{"compound": "BaNiO3", "space_group": "P6_3mc", "system": "(11-20) face, 8.4 Å slab", "method": "HSE06", "ionization potential [eV]": 6.51}
{"compound": "HgAsP", "space_group": "R3m", "system": "(11-20) surface, 7.0 Å film", "method": "PBEsol", "ionization potential [eV]": 4.78}
{"compound": "WMoSTe3", "space_group": "P21/m", "system": "sheet, 2 layers", "method": "rev-vdW-DF2", "ionization potential [eV]": 4.52}
{"compound": "NaAlI4", "space_group": "I-4", "system": "(100) face, 17.8 Å slab", "method": "LDA", "ionization potential [eV]": 6.64}
{"compound": "Ga2Te5", "space_group": "Cmc2_1", "system": "sheet, layer count 1", "method": "HSE06+D3", "ionization potential [eV]": 5.30}
{"compound": "ordered Cd0.2Zn0.8S", "space_group": "Imm2", "system": "(100) face, 5.8 Å slab", "method": "HSEsol", "ionization potential [eV]": 6.66}
{"compound": "BiInO3", "space_group": "Pnma", "system": "(001) face, 5.6 Å slab", "method": "HSE06", "ionization potential [eV]": 6.20}
{"compound": "BaBi2O6", "space_group": "P-31m", "system": "(11-20) face, 5.6 Å slab", "method": "PBEsol", "ionization potential [eV]": 7.14}
{"compound": "CsNaCd2Sb2", "space_group": "P-3m1", "system": "(11-20) surface, 4.8 Å film", "method": "PBEsol", "ionization potential [eV]": 3.64}
{"compound": "Si", "space_group": "C2/m", "system": "(100) face, 12.0 Å thick hydrogen-passivated film", "method": "HSE06", "ionization potential [eV]": 5.06}
{"compound": "LiCaSb", "space_group": "Pnma", "system": "(001) face, 16.4 Å slab", "method": "r²SCAN", "ionization potential [eV]": 2.79}
{"compound": "ordered Mg0.4Zn0.6Te", "space_group": "I-4m2", "system": "(100) face, 8.8 Å slab", "method": "HSE12", "ionization potential [eV]": 6.17}
{"compound": "Ba4P2O", "space_group": "Cmce", "system": "(110) face, 13.0 Å slab", "method": "vdW-DF-C09", "ionization potential [eV]": 1.64}
{"compound": "Ho2O3", "space_group": "P-3m1", "system": "(0001) face, 11.5 Å slab", "method": "HSE06", "remark": "not the ground state", "ionization potential [eV]": 7.21}
{"compound": "Cd3Zn2Te5", "space_group": "Cm", "system": "(010) surface, 6.7 Å film", "method": "BEEF-vdW", "ionization potential [eV]": 5.48}
{"compound": "Cs2Te3", "space_group": "Immm", "system": "(100) face, 8.8 Å slab", "method": "r²SCAN", "ionization potential [eV]": 3.45}